Computed values

| Crystal | Space group | Theory | Result |
|---|---|---|---|
| Au2Cs2Se4Th | C2/m, No. 12 | r2SCAN+rVV10 | mh* along b 0.23 m_e; valence-band hole effective mass at an angle of 2° to a 1.4 m_e; hole effective mass mh* at 2° from the (001) normal 43 m_e |
| Ag2CrO5 | C2/c, No. 15 | r2SCAN | effective mass of holes at 8° to the c-axis 0.51 m_e; mh* along b 2.8 m_e; hole effective mass at 8° from the a* axis 4.8 m_e |